First-principles data

crystal, space group, case, method, result
Cs2TeI2Br4, No. 139, -, r2SCAN+rVV10, hull distance 8 meV/atom; E_coh 2.58 eV/atom; theoretical density 4.60 g/cm³; E_form (SOC) -1.137 eV/atom
Pb2MgO2Cl2, No. 12, -, r2SCAN+rVV10, hole eff. mass (7° from ab-plane normal) 1.5 m₀; hole effective mass along [010] 2.8 m₀; mh at 7° to [100] 4.7 m₀
Ba2SeS, No. 59, -, r²SCAN, r2SCAN gap without SOC 2.40 eV
Mg30FeSnO32, P4/mmm, 119Sn Mössbauer spectrum, r²SCAN, δ(Sn) relative to CaSnO3 or SnO2 4.21 mm/s; nuclear quadrupole splitting of Sn 0.00 mm/s
Fe2Rh3, No. 164, -, r²SCAN, minimum Fe–Rh interatomic distance 2.54 angstrom
SrNiZn2, No. 166, -, r²SCAN, ε2^inter(0.5 eV) 40; ε2^inter(0.75 eV) 41; ε2^inter(1 eV) 16; ε2^inter(1.25 eV) 13; ε2^inter(1.5 eV) 14; ε2^inter(2 eV) 11
Y5Pd2Pt, No. 140, -, r²SCAN, total spin magnetic moment with spin-orbit coupling 0.91 μB per formula unit
La2MnZnAs2O2, P-4m2, -, HSE, computed band gap 1.92 eV
Sc2Mo4Ni3C3, No. 15, -, r²SCAN, Fermi-level DOS projected onto Sc 3d orbitals (per eV per Sc atom) 0.51; Fermi-level DOS projected onto Mo 4d orbitals (per eV per Mo atom) 0.88; Fermi-level DOS projected onto Ni 3d orbitals (per eV per Ni atom) 0.76; Fermi-level DOS projected onto C 2p orbitals (per eV per C atom) 0.12
BaSrAu2, No. 123, -, r²SCAN, ΔHf -0.76 eV/atom
C10H8F3LiN4O, No. 2, -, r2SCAN+rVV10, C 2p PDOS per atom integrated over occupied states 2.5; mean energy of the filled carbon 2p states measured from the valence band edge -4.69 eV; O 2p PDOS per atom integrated over occupied states 4.4; mean energy of the filled oxygen 2p states measured from the valence band edge -3.16 eV; N 2p PDOS per atom integrated over occupied states 3.6; mean energy of the filled nitrogen 2p states measured from the valence band edge -3.30 eV
YbMnIrGe2, No. 119, -, r²SCAN, Yb 5d PDOS per atom integrated over occupied states 2.0; DOS-weighted average of E − EF over occupied Yb 5d states -4.11 eV; Yb 4f PDOS per atom integrated over occupied states 13.7; DOS-weighted average of E − EF over occupied Yb 4f states -0.37 eV; Mn 3d PDOS per atom integrated over occupied states 5.6; DOS-weighted average of E − EF over occupied Mn 3d states -2.87 eV